Computed values

HSE06 gives Ca5Li (P-1) a theoretical band gap of 0.00 eV. vdW-DF gives a 2D slab of Zr3S2Se4 (C2/m) (2 layers) an ionization potential of 5.83 eV. BEEF-vdW predicts that a N dopant on a C site in GdCoC (P4_2/mmc) (1 in 8) has a density of states within about 0.4 eV of the Fermi level of 0.697 states/eV per atom, a spin polarisation near the Fermi level of 7.96 %, a net spin moment of the cell of 55.72 μB and a largest spin moment on one atom of 6.772 μB. r2SCAN+SOC gives a Zr dopant on a Pt site (next to 3 Pt and 3 Te) in mitrofanovite Pt3Te4 (R-3m) (1 in 12) a density of states within about 0.4 eV of the Fermi level of 0.366 states/eV per atom. PBEsol predicts that a vanadium dopant on a Hf site in Hf3ZrC2 (R-3m) (1 in 12) has a density of states within about 0.4 eV of the Fermi level of 0.546 states/eV per atom. PBEsol predicts that a Sr dopant on a Ca site in Ca2Pd3Al4Ge (P-4m2) (1 in 8) has a substitution energy of 0.13 eV. HISS gives the (010) Ba3SiI2 surface (Fddd) (10.4 Å film) a theoretical smallest direct gap of 0.871 eV. r2SCAN+D3(BJ) gives Cd6S5Se (P-4m2) a theoretical widest gap near the Fermi level of 1.380 eV and a theoretical gap between filled and empty levels of 1.380 eV. HSE06 predicts that a Ca dopant on a K site (site 1 of 2) in Cs3RbK2Sb2 (P3m1) (1 in 8) (remark: doubtful) has a net spin moment of the cell of 1 μB. r2SCAN gives a Bi dopant on a Sc site (site 2 of 2) in Sc3S4 (Cmmm) (1 in 12) a lattice constant a of 7.522 Å, a lattice constant b of 10.36 Å, a lattice constant c of 3.718 Å, a mean distance from the doped site to its 6 nearest neighbours of 2.728 Å and a change in volume per atom of 3.390 %. RS-DDH gives Al3B2P5 (R3m) a theoretical widest gap near the Fermi level of 1.552 eV and a theoretical gap between filled and empty levels of 1.552 eV. PBEsol predicts that a Pt dopant on a Rh site in CrRh2Sn (P4/mmm) (1 in 16) has a lattice constant a of 4.093 Å, a lattice constant c of 3.589 Å, a mean distance from the doped site to its 12 nearest neighbours of 2.791 Å and a change in volume per atom of 0.421 %. PBEsol predicts that a neutral Ga-on-Te antisite (site 1 of 6) in In6GaTe6Se (Cm) (42-atom cell, from the pure elements) (remark: doubtful) has a formation energy of 0.48 eV. rMS-RPBEl gives the (110) surface of W3Ag2 (C2/m) (8.4 Å film) a density of states within about 0.2 eV of the Fermi level of 0.905 states/eV per atom. PBEsol+DMFT gives Cl substituting for B in NbB2 (P-3m1) (1 in 36) a largest lasting moment of a d shell in the paramagnet of 0.091 μB and a largest instantaneous moment of a d shell of 1.685 μB. PBEsol predicts that Mo3Ru2Ni (P-6m2) has a lowest optical phonon at the zone centre (negative if imaginary) of 68.97 cm⁻¹.